Simulation summary

Within SevenNet-l3i5+D3(BJ) (machine-learned potential), Ga4TeSe2S (P3m1) is found to have a formation energy of -0.5 eV/atom.
Within PET-MAD-S 1.6 (machine-learned potential), Nb2S3Te (Imm2) (remark: doubtful: it includes the strain energy of another functional's geometry) is found to have a formation energy of -1.1 eV/atom.
hexagonal ordered InSe$_{0.75}$S$_{0.25}$ (P-6m2, #187) was studied in PET-MAD-S 1.6+D3(BJ) (machine-learned potential), where its formation energy equals -0.7 eV/atom.
Within DFT-PBE, Ni6BSi2 (P-62m) is found to have a formation energy of -0.5 eV/atom.
Within PET-MAD-S 1.6 (machine-learned potential), HfSi5N8 (I-4) is found to have a formation energy of -1.2 eV/atom.
tetragonal AgO$_{4}$I (I-42m, #121) was studied in vdW-DF-C09, where its formation energy equals 0.0 eV/atom.
Within rSCAN, monoclinic Al$_{3}$Ga$_{3}$InP$_{7}$ (Cm, #8) (remark: doubtful: it includes the strain energy of another functional's geometry) is found to have a formation energy of -0.6 eV/atom.
elpasolite cesium lithium lanthanum chloride (Fm-3m, #225) was studied in MACE-MPA-0+D3(BJ) (machine-learned potential), where its formation energy equals -2.4 eV/atom.
Within DFT-PBEsol, tetragonal Y$_{2}$Sc$_{3}$N$_{5}$ (I4/mmm, #139) (remark: doubtful: it includes the strain energy of another functional's geometry) is found to have a formation energy of -1.9 eV/atom.
tetragonal Ni$_{3}$Co (P4/mmm, #123) was studied in PET-OMat-S (machine-learned potential), where its formation energy equals 0.1 eV/atom.
trigonal Ga$_{5}$InP$_{3}$As$_{3}$ (P3m1, #156) was studied in DFT-PBE, where its formation energy equals -0.3 eV/atom.
Within DFT-PBE, rhombohedral Co$_{3}$ZrSi$_{7}$ (R-3c, #167) is found to have a formation energy of -0.5 eV/atom.
hexagonal YAsSe$_{2}$Te$_{2}$ (P-6m2, #187) was studied in vdW-DF (remark: doubtful: it includes the strain energy of another functional's geometry), where its formation energy equals -0.5 eV/atom.
hexagonal MoBC (P-6m2, #187) was studied in PET-OMat-S (machine-learned potential), where its formation energy equals 0.4 eV/atom.
Within MACE-MPA-0+D3(BJ) (machine-learned potential), tetragonal CdK$_{2}$H$_{2}$Br$_{2}$ (P4/mmm, #123) is found to have a formation energy of -1.0 eV/atom.
Within DFT-r2SCAN, rhombohedral B$_{13}$Ge$_{2}$ (R-3m, #166) is found to have a formation energy of 0.3 eV/atom.